gaseous dmamp, name: 1-dimethylamino-2-methyl-2-propoxyl radical by ωB97X-D3(BJ) => minimum Hirshfeld spin population of an individual CH<sub>3</sub> moiety 0.01, maximum Hirshfeld spin population on a single CH<sub>3</sub> group 0.04, Hirshfeld atomic spin population of nitrogen 0.06, unpaired spin population on the CH<sub>2</sub> group from Hirshfeld analysis 0.12, Hirshfeld spin population on the C atom not bonded to H 0.06, Hirshfeld atomic spin population of oxygen 0.68
gaseous nacnac, name: the neutral radical of the N,N'-dimethyl-2,4-pentanediiminato ligand by ωB97X-D3(BJ) => minimum Hirshfeld spin population of an individual CH<sub>3</sub> moiety -0.01, maximum Hirshfeld spin population on a single CH<sub>3</sub> group 0.05, Hirshfeld spin density on each nitrogen atom 0.30, Hirshfeld spin population on each C atom that bears no H -0.05, unpaired spin population on the CH group from Hirshfeld analysis 0.46